Computed values

| Compound | Case | Method | Remark | Bader charge of the reacting Pt atom at the transition state [e] | Bader charge of the reacting O atom at the transition state [e] | Bader charge of the reacting H atom at the transition state [e] |
|---|---|---|---|---|---|---|
| clean (111) facet of Pt | reaction EtOH → OEt* + H* (by O-H scission; EtOH = ethanol), 1.07 nm² cell | r²SCAN+rVV10 | its electronic state is in doubt | 0.25 | -0.94 | 0.21 |